DFT results

cobalt at the Σ13 (510)[001] symmetric tilt boundary of face-centered cubic Cu, solute concentration at the boundary of 1 atom/0.98 nm²; r2SCAN (remark: only its sign was checked against measurements); change in ideal work of separation per segregant atom, Rice-Wang thermodynamic model, segregant at its most favourable site on either fracture surface (negative if embrittling) 0.14 eV; change in ideal work of separation per area, solute in its most stable free-surface site on either side 0.02 J/m²
interstitial F at the Σ5 (310)[001] symmetric tilt grain boundary in fluorite CoSi2, one solute atom per 0.89 nm²; r2SCAN (remark: not checked against measurements; the fracture surfaces are metastable; the host has moments that may be an artifact); Rice-Wang strengthening energy per solute atom (positive = strengthening, negative = embrittling), solute left at its as-cleaved site -2.24 eV; change in ideal work of separation per area, solute remaining where cleavage leaves it -0.40 J/m²; interstitial free-surface segregation energy relative to bulk CoSi2, solute left where the cleavage places it (negative when bound) -4.93 eV
C solute at the CSL-matched Mo(110)‖Ti(0001) interface, areal solute density 1/1.05 nm⁻², commensurate 15:14 surface cells, θ = 0.4°, ε(Ti) = 1.4%, -0.6%; RPBE (remark: the same calculation in r2SCAN missed its lab check; an idealized interface, with no sites tried inside the Ti; the partner has distorted; the host has moments that may be an artifact); effect of solute on work of separation, per solute atom, Rice-Wang (positive = cohesion-enhancing, negative = embrittling), Ti-side fracture surface carrying the solute 0.61 eV
H at the coincidence interface of Ru(0001) with two sheets of graphene, one solute atom per 0.82 nm², matched at 13:16 surface cells, rotated by 13.9°, graphene strained by -1% and -1%; r2SCAN+rVV10 (remark: the same calculation in r2SCAN missed its lab check; an idealized interface, with no sites tried inside the graphene); Rice-Wang work-of-separation change ΔW_sep per segregated atom ending up on the exposed graphene (positive if strengthening) 1.72 eV; change in the work of separation per area (solute on the graphene fracture surface) 0.34 J/m²
Mo at the Σ5 (210)[001] symmetric tilt grain boundary in bcc W, one solute atom per 0.90 nm²; RPBE (remark: only its sign in r2SCAN was checked against measurements); Rice-Wang strengthening energy per solute atom (positive = strengthening, negative = embrittling), solute left at its as-cleaved site -0.28 eV
interstitial C at the NiAl(110)/Si-terminated 3C-SiC(111) interface, Γ = 1/1.16 atoms/nm², 10:14 interface supercell, twisted by 10.9°, SiC lattice strained 1.4% and -0.6%; RPBE (remark: the same calculation in r2SCAN missed its lab check; an idealized interface, with no sites tried inside the SiC); Δ(2γ_int) per solute atom in the Rice-Wang model, solute on the NiAl fracture surface (negative = embrittling) 0.17 eV
N at the coincidence interface of Cu(111) with Ta-terminated trigonal Ta2N(0001), one solute atom per 0.72 nm², matched at 13:9 surface cells, rotated by 13.9°, Ta2N strained by -1.2% and -1.2%; RPBE (remark: the same calculation in r2SCAN missed its lab check; an idealized interface, with no sites tried inside the Ta2N; the conductor would break within itself first); Δ(2γ_int) per solute atom in the Rice-Wang model, solute on the Ta2N fracture surface (negative = embrittling) -1.76 eV
S substituting for W at the coincidence interface of tetragonal WSi2(110) with Si-terminated 3C-SiC(111), Γ = 1/0.71 atoms/nm², 4:9 interface supercell, twisted by 0.2°, SiC lattice strained -1.7% and -2.5%; r2SCAN (remark: this method missed its lab check; an idealized interface, with no sites tried inside the SiC); Δ(2γ_int) per solute atom in the Rice-Wang model, solute on the WSi2 fracture surface (negative = embrittling) -1.68 eV; solute effect on work of separation, ΔW_sep per unit area, solute on the WSi2 cleavage surface -0.38 J/m²
S atom at the Mo/Ta coincidence interface with Mo(110) ∥ bcc Ta(110), areal solute density 1/0.63 nm⁻², commensurate 9:8 surface cells, θ = 19.5°, ε(Ta) = 1.1%, 1.1%; r2SCAN (remark: this method missed its lab check; an idealized interface, with no sites tried inside the Ta; an atom of the conductor has entered the other material); effect of solute on work of separation, per solute atom, Rice-Wang (positive = cohesion-enhancing, negative = embrittling), Mo-side fracture surface carrying the solute -3.32 eV; Δ(2γ_int), solute on the Mo fracture surface -0.84 J/m²
S-doped Σ7 (321)[-111] symmetric tilt grain boundary in fcc Rh, solute concentration at the boundary of 1 atom/0.81 nm²; r2SCAN (remark: only its sign was checked against measurements; a lower, rearranged form isn't counted; the host has moments that may be an artifact); Rice-Wang strengthening energy per solute atom (positive = strengthening, negative = embrittling), solute left at its as-cleaved site -1.94 eV; change in ideal work of separation per area, solute remaining where cleavage leaves it -0.38 J/m²
interstitial O at the coincidence interface of Al-terminated θ-CuAl2(001) with Ti(0001), areal solute density 1/1.08 nm⁻², commensurate 3:15 surface cells, θ = 15°, ε(Ti) = 0.1%, -3.6%; PBEsol (remark: the same calculation in r2SCAN missed its lab check; an idealized interface, with no sites tried inside the Ti; the partner has distorted; the interface was relaxed in a higher electronic state; the fracture surfaces are metastable; the conductor would break within itself first); effect of solute on work of separation, per solute atom, Rice-Wang (positive = cohesion-enhancing, negative = embrittling), Ti-side fracture surface carrying the solute -0.85 eV
sigma-5 (210)[001] symmetric tilt grain boundary in fcc Ir with S impurity, solute concentration at the boundary of 1 atom/0.83 nm²; PBEsol (remark: only its sign in r2SCAN was checked against measurements; the fracture surfaces are metastable); Rice-Wang strengthening energy per solute atom (positive = strengthening, negative = embrittling), solute left at its as-cleaved site -2.71 eV